Task: estimate the SevenNet-l3i5 (machine-learned potential) result for zinc-blende tin(II) telluride.
Answer: energy relative to the NiAs type structure 199.6 meV/atom

Q: What does MACE-MPA-0 (machine-learned potential) give for wurtzite CdSe [P63mc] (remark: doubtful: it includes the strain energy of another functional's geometry)?
A: The energy relative to the NiAs type structure is -179.1 meV/atom.